DFT results

Formula & Symmetry & Case & Functional & Remark & Result \\
\hline
Si(100)-(2×1), with one H on each dimer atom & - & band of the Si-C stretch of CH2 bonded to C and Si (mixed with the skeletal bend at Si bonded to C, two Cl and Si; one mode per cell) at the reacting site after the step Si-H* + Si(nPr)Cl3 → Si-Si(nPr)Cl2* + HCl, 1.2 nm² cell & r2SCAN+rVV10 & the product may have lower forms & band position (harmonic approximation) 737 cm^-1; harmonic frequency with H replaced by D 662 cm^-1 \\
α-quartz SiO2 & P3221 & Mg–B complex (Mg_Si–B_Si), charge 0, C1 symmetry, local vibrational mode: the highest of 4 & PBEsol at r2SCAN's lattice & its lab check passed, but had no case like this & harmonic wavenumber ν̃ 1368 cm^-1 \\